First-principles data

Q: What does HSE06 give for ZnTiF6 (Fm-3m) (under 12 GPa pressure)?
A: The calculated minimum direct band gap is 6.548 eV.

Task: estimate the SOGGA result for stannite Cu2CdSnS4 (I-42m) (under uniaxial strain of -0.5% in the [110] direction).
Answer: average volume per atom 20.5 Å3/atom

Q: What does PBEsol give for Cr3Si-type Nb3Al (under 3 GPa pressure)?
A: The average DOS within approximately ±0.2 eV of the Fermi level is 1.485 states/eV per atom.

Task: estimate the HSE06 result for YIrAl (P-62m) (in the unit cell of UIrAl).
Answer: calculated bandgap 0.00 eV

Q: What does rev-vdW-DF2 give for HfSSe (C2/m) (at 6 GPa)?
A: The average volume per atom is 20.8 Å3/atom.

Task: estimate the PBEsol result for Mg2LaBiO6 (R3).
Answer: electron band mass 0.47 m0

Q: What does PET-OMat-S (machine-learned potential) give for Hf4MnPd3 (P4/mmm)?
A: The formation energy is -0.55 eV atom⁻¹.

Task: estimate the r2SCAN result for ordered In0.75Ga0.25Bi (R-3m) (in the unit cell of In3GaSb4).
Answer: calculated bandgap 0.00 eV

Q: What does GW (G₀W₀@HSE06) give for C16H2Br2F10N4 (P-1) (at 2 GPa)?
A: The calculated minimum direct band gap is 4.524 eV.

Task: estimate the PBEsol result for TaVNi6 (Pmm2) (biaxial ε∥ = +2.4%, (010) plane).
Answer: average DOS within approximately ±0.2 eV of the Fermi level 0.761 states/eV per atom, strain energy Es 17.23 meV/atom and direction-averaged in-plane stress σip (positive for tension) 9.968 GPa

Q: What does r2SCAN give for Ag3Rh3Ir6Al4 (Cm)?
A: The θD from elastic constants is 317.7 K.

Q: What does HSE06 give for Ba2FeZnN (P4/mmm) (remark: not the ground state; doubtful)?
A: The average volume per atom is 23.6 Å3/atom.